r2SCAN + SOC predicts that holes in eulytine (bismuth orthosilicate) has a Seebeck coefficient at 300 K (doping 1e+18 per cm³) of 615 μV/K, a Seebeck coefficient at 300 K (doping 1e+19 per cm³) of 417 μV/K, a Seebeck coefficient at 300 K (doping 1e+20 per cm³) of 226 μV/K and a Seebeck coefficient at 300 K (doping 1e+21 per cm³) of 75 μV/K.
HSE06 + SOC predicts that holes in elpasolite K₂NaYF₆ (remark: The holes are so heavy that they may hop rather than move in bands, which the calculation assumes) has a Seebeck coefficient at 300 K (doping 1e+18 per cm³) of 828 μV/K, a Seebeck coefficient at 300 K (doping 1e+19 per cm³) of 630 μV/K, a Seebeck coefficient at 300 K (doping 1e+20 per cm³) of 431 μV/K and a Seebeck coefficient at 300 K (doping 1e+21 per cm³) of 232 μV/K.
HSE06 + SOC predicts that free carriers (electrons) in monoclinic Al₂Si₂O₇ [C2/m] has a Seebeck coefficient at 300 K (doping 1e+18 per cm³) of -382 μV/K, a Seebeck coefficient at 300 K (doping 1e+19 per cm³) of -194 μV/K and a Seebeck coefficient at 300 K (doping 1e+20 per cm³) of -59 μV/K.
HSE06 + SOC predicts that free carriers (electrons) in monoclinic GaSi₃C₃N [Pm] has a Seebeck coefficient at 300 K (doping 1e+18 per cm³) of -440 μV/K, a Seebeck coefficient at 300 K (doping 1e+19 per cm³) of -247 μV/K, a Seebeck coefficient at 300 K (doping 1e+20 per cm³) of -88 μV/K and a Seebeck coefficient at 300 K (doping 1e+21 per cm³) of -32 μV/K.
HSE06 + SOC predicts that free carriers (electrons) in chalcopyrite silver gallium selenide has a Seebeck coefficient at 300 K (doping 1e+18 per cm³) of -228 μV/K, a Seebeck coefficient at 300 K (doping 1e+19 per cm³) of -80 μV/K and a Seebeck coefficient at 300 K (doping 1e+20 per cm³) of -22 μV/K.
r2SCAN + SOC predicts that free carriers (electrons) in tetragonal ZnBeSe₂ [I4̄2d] has a Seebeck coefficient at 300 K (doping 1e+18 per cm³) of -402 μV/K, a Seebeck coefficient at 300 K (doping 1e+19 per cm³) of -215 μV/K, a Seebeck coefficient at 300 K (doping 1e+20 per cm³) of -77 μV/K and a Seebeck coefficient at 300 K (doping 1e+21 per cm³) of -35 μV/K.
HSE06 + SOC predicts that free carriers (electrons) in monoclinic Cu₂Al₂Se₃S [C2] has a Seebeck coefficient at 300 K (doping 1e+18 per cm³) of -280 μV/K, a Seebeck coefficient at 300 K (doping 1e+19 per cm³) of -111 μV/K and a Seebeck coefficient at 300 K (doping 1e+20 per cm³) of -36 μV/K.
HSE06 + SOC gives free carriers (electrons) in Heusler Ru₂NbAl a Seebeck coefficient at 300 K (doping 1e+18 per cm³) of -344 μV/K, a Seebeck coefficient at 300 K (doping 1e+19 per cm³) of -184 μV/K and a Seebeck coefficient at 300 K (doping 1e+20 per cm³) of -64 μV/K.
HSE06 + SOC predicts that free carriers (electrons) in x-dicalcium silicate has a Seebeck coefficient at 300 K (doping 1e+18 per cm³) of -405 μV/K, a Seebeck coefficient at 300 K (doping 1e+19 per cm³) of -213 μV/K and a Seebeck coefficient at 300 K (doping 1e+20 per cm³) of -69 μV/K.
HSE06 + SOC predicts that free carriers (electrons) in tetragonal calcium chloride has a Seebeck coefficient at 300 K (doping 1e+18 per cm³) of -505 μV/K, a Seebeck coefficient at 300 K (doping 1e+19 per cm³) of -310 μV/K, a Seebeck coefficient at 300 K (doping 1e+20 per cm³) of -135 μV/K and a Seebeck coefficient at 300 K (doping 1e+21 per cm³) of -43 μV/K.
r2SCAN + SOC predicts that holes in monoclinic IrBiP [P2₁/c] (remark: The undoped crystal's own electrons and holes change the coefficient by 10 μV/K or more up to 10¹⁸ per cm³ at 300 K, up to 10¹⁹ at 600 K and up to 10²⁰ at 900 K, and the second set's often at heavier doping and lower temperature too. Those values, of which some even have their sign reversed, hang on the gap, and on giving electrons and holes the same relaxation time. r2SCAN usually makes a gap too narrow. HSE06 gives these bands a gap of 0.44 eV) has a Seebeck coefficient at 300 K (doping 1e+18 per cm³) of 452 μV/K, a Seebeck coefficient at 300 K (doping 1e+19 per cm³) of 338 μV/K, a Seebeck coefficient at 300 K (doping 1e+20 per cm³) of 157 μV/K and a Seebeck coefficient at 300 K (doping 1e+21 per cm³) of 39 μV/K.
r2SCAN + SOC gives holes in lizardite (Mg₃Si₂O₅(OH)₄) [P31m] a Seebeck coefficient at 300 K (doping 1e+18 per cm³) of 754 μV/K, a Seebeck coefficient at 300 K (doping 1e+19 per cm³) of 555 μV/K, a Seebeck coefficient at 300 K (doping 1e+20 per cm³) of 358 μV/K and a Seebeck coefficient at 300 K (doping 1e+21 per cm³) of 165 μV/K.
HSE06 + SOC predicts that free carriers (electrons) in rhombohedral MgSnF₆ (magnesium hexafluorostannate) [R3̄] has a Seebeck coefficient at 300 K (doping 1e+18 per cm³) of -438 μV/K, a Seebeck coefficient at 300 K (doping 1e+19 per cm³) of -245 μV/K and a Seebeck coefficient at 300 K (doping 1e+20 per cm³) of -87 μV/K.
HSE06 predicts that holes in TmBi2O4Cl [P4/mmm] has a Seebeck coefficient at 300 K (doping 1e+18 per cm³) of 557 μV/K, a Seebeck coefficient at 300 K (doping 1e+19 per cm³) of 360 μV/K, a Seebeck coefficient at 300 K (doping 1e+20 per cm³) of 175 μV/K and a Seebeck coefficient at 300 K (doping 1e+21 per cm³) of 65 μV/K.
r2SCAN + SOC gives free carriers (electrons) in N-phase sodium niobate a Seebeck coefficient at 300 K (doping 1e+18 per cm³) of -612 μV/K, a Seebeck coefficient at 300 K (doping 1e+19 per cm³) of -416 μV/K, a Seebeck coefficient at 300 K (doping 1e+20 per cm³) of -231 μV/K and a Seebeck coefficient at 300 K (doping 1e+21 per cm³) of -114 μV/K.
HSE06 + SOC gives free carriers (electrons) in cubic HfOSe [P2₁3] a Seebeck coefficient at 300 K (doping 1e+18 per cm³) of -583 μV/K, a Seebeck coefficient at 300 K (doping 1e+19 per cm³) of -387 μV/K, a Seebeck coefficient at 300 K (doping 1e+20 per cm³) of -206 μV/K and a Seebeck coefficient at 300 K (doping 1e+21 per cm³) of -91 μV/K.
r2SCAN + SOC gives holes in cubic CaRh₂O₄ [Fd3̄m] (remark: The undoped crystal's own electrons and holes change the coefficient by 10 μV/K or more up to 10¹⁸ per cm³ at 900 K, and the second set's often at heavier doping and lower temperature too. Those values hang on the gap, and on giving electrons and holes the same relaxation time. r2SCAN usually makes a gap too narrow. HSE06 gives these bands a gap of 3.12 eV) a Seebeck coefficient at 300 K (doping 1e+18 per cm³) of 733 μV/K, a Seebeck coefficient at 300 K (doping 1e+19 per cm³) of 535 μV/K, a Seebeck coefficient at 300 K (doping 1e+20 per cm³) of 338 μV/K and a Seebeck coefficient at 300 K (doping 1e+21 per cm³) of 151 μV/K.
r2SCAN + SOC gives holes in monoclinic Y₄Te₃S₄ [C2/m] a Seebeck coefficient at 300 K (doping 1e+18 per cm³) of 608 μV/K, a Seebeck coefficient at 300 K (doping 1e+19 per cm³) of 411 μV/K, a Seebeck coefficient at 300 K (doping 1e+20 per cm³) of 222 μV/K and a Seebeck coefficient at 300 K (doping 1e+21 per cm³) of 73 μV/K.
r2SCAN + SOC predicts that holes in monoclinic InAl₂N₃ [Cc] has a Seebeck coefficient at 300 K (doping 1e+18 per cm³) of 664 μV/K, a Seebeck coefficient at 300 K (doping 1e+19 per cm³) of 466 μV/K, a Seebeck coefficient at 300 K (doping 1e+20 per cm³) of 272 μV/K and a Seebeck coefficient at 300 K (doping 1e+21 per cm³) of 103 μV/K.
r2SCAN + SOC predicts that electrons in AgIrS2 [P21/m] (remark: The undoped crystal's own electrons and holes change the coefficient by 10 μV/K or more up to 10¹⁸ per cm³ at 900 K, and the second set's often at heavier doping and lower temperature too. Those values hang on the gap, and on giving electrons and holes the same relaxation time. r2SCAN usually makes a gap too narrow. HSE06 gives these bands a gap of 1.82 eV) has a Seebeck coefficient at 300 K (doping 1e+18 per cm³) of -525 μV/K, a Seebeck coefficient at 300 K (doping 1e+19 per cm³) of -329 μV/K, a Seebeck coefficient at 300 K (doping 1e+20 per cm³) of -149 μV/K and a Seebeck coefficient at 300 K (doping 1e+21 per cm³) of -40 μV/K.
r2SCAN + SOC gives holes in K2ZnH4 [Pnma] a Seebeck coefficient at 300 K (doping 1e+18 per cm³) of 641 μV/K, a Seebeck coefficient at 300 K (doping 1e+19 per cm³) of 443 μV/K, a Seebeck coefficient at 300 K (doping 1e+20 per cm³) of 250 μV/K and a Seebeck coefficient at 300 K (doping 1e+21 per cm³) of 83 μV/K.
r2SCAN + SOC predicts that free carriers (electrons) in triclinic In₄Sn₃O₁₂ [P1] has a Seebeck coefficient at 300 K (doping 1e+18 per cm³) of -287 μV/K, a Seebeck coefficient at 300 K (doping 1e+19 per cm³) of -116 μV/K and a Seebeck coefficient at 300 K (doping 1e+20 per cm³) of -30 μV/K.
HSE06 + SOC gives holes in Sr5Ge3 [I4/mcm] a Seebeck coefficient at 300 K (doping 1e+18 per cm³) of 37 μV/K, a Seebeck coefficient at 300 K (doping 1e+19 per cm³) of 41 μV/K, a Seebeck coefficient at 300 K (doping 1e+20 per cm³) of 58 μV/K and a Seebeck coefficient at 300 K (doping 1e+21 per cm³) of 16 μV/K.
r2SCAN + SOC predicts that electrons in C6H8AgN3O2 [P21] has a Seebeck coefficient at 300 K (doping 1e+18 per cm³) of -658 μV/K, a Seebeck coefficient at 300 K (doping 1e+19 per cm³) of -459 μV/K, a Seebeck coefficient at 300 K (doping 1e+20 per cm³) of -262 μV/K and a Seebeck coefficient at 300 K (doping 1e+21 per cm³) of -78 μV/K.
r2SCAN + SOC gives free carriers (electrons) in monoclinic Y(SeO₃)F [P2₁/c] a Seebeck coefficient at 300 K (doping 1e+18 per cm³) of -620 μV/K, a Seebeck coefficient at 300 K (doping 1e+19 per cm³) of -424 μV/K, a Seebeck coefficient at 300 K (doping 1e+20 per cm³) of -237 μV/K and a Seebeck coefficient at 300 K (doping 1e+21 per cm³) of -90 μV/K.
HSE06 + SOC predicts that free carriers (electrons) in triclinic BaSiTe₃ [P1̄] has a Seebeck coefficient at 300 K (doping 1e+18 per cm³) of -594 μV/K, a Seebeck coefficient at 300 K (doping 1e+19 per cm³) of -397 μV/K, a Seebeck coefficient at 300 K (doping 1e+20 per cm³) of -210 μV/K and a Seebeck coefficient at 300 K (doping 1e+21 per cm³) of -53 μV/K.
HSE06 + SOC predicts that holes in triclinic C₁₂H₂₁N₂NaS [P1̄] (remark: The holes are so heavy that they may hop rather than move in bands, which the calculation assumes) has a Seebeck coefficient at 300 K (doping 1e+18 per cm³) of 684 μV/K, a Seebeck coefficient at 300 K (doping 1e+19 per cm³) of 485 μV/K, a Seebeck coefficient at 300 K (doping 1e+20 per cm³) of 285 μV/K and a Seebeck coefficient at 300 K (doping 1e+21 per cm³) of 63 μV/K.
r2SCAN + SOC gives electrons in LiCdBO3 [P-1] a Seebeck coefficient at 300 K (doping 1e+18 per cm³) of -400 μV/K, a Seebeck coefficient at 300 K (doping 1e+19 per cm³) of -210 μV/K and a Seebeck coefficient at 300 K (doping 1e+20 per cm³) of -67 μV/K.
r2SCAN + SOC gives free carriers (electrons) in monoclinic YAgSn₂Se₄ [P2/m] (remark: The undoped crystal's own electrons and holes change the coefficient by 10 μV/K or more up to 10¹⁸ per cm³ at 600 K and up to 10¹⁹ at 900 K, and the second set's often at heavier doping and lower temperature too. Those values, of which some even have their sign reversed, hang on the gap, and on giving electrons and holes the same relaxation time. r2SCAN usually makes a gap too narrow. HSE06 gives these bands a gap of 0.90 eV) a Seebeck coefficient at 300 K (doping 1e+18 per cm³) of -492 μV/K, a Seebeck coefficient at 300 K (doping 1e+19 per cm³) of -308 μV/K, a Seebeck coefficient at 300 K (doping 1e+20 per cm³) of -168 μV/K and a Seebeck coefficient at 300 K (doping 1e+21 per cm³) of -54 μV/K.
HSE06 + SOC predicts that electrons in β-Si3N4 [P63/m] has a Seebeck coefficient at 300 K (doping 1e+18 per cm³) of -454 μV/K, a Seebeck coefficient at 300 K (doping 1e+19 per cm³) of -260 μV/K, a Seebeck coefficient at 300 K (doping 1e+20 per cm³) of -100 μV/K and a Seebeck coefficient at 300 K (doping 1e+21 per cm³) of -65 μV/K.
HSE06 + SOC gives electrons in Ba5Sb2O2 [P4/mmm] a Seebeck coefficient at 300 K (doping 1e+18 per cm³) of -337 μV/K, a Seebeck coefficient at 300 K (doping 1e+19 per cm³) of -158 μV/K and a Seebeck coefficient at 300 K (doping 1e+20 per cm³) of -49 μV/K.
r2SCAN + SOC predicts that free carriers (electrons) in monoclinic ScAs₃O₉ [Cc] has a Seebeck coefficient at 300 K (doping 1e+18 per cm³) of -434 μV/K, a Seebeck coefficient at 300 K (doping 1e+19 per cm³) of -242 μV/K, a Seebeck coefficient at 300 K (doping 1e+20 per cm³) of -86 μV/K and a Seebeck coefficient at 300 K (doping 1e+21 per cm³) of -14 μV/K.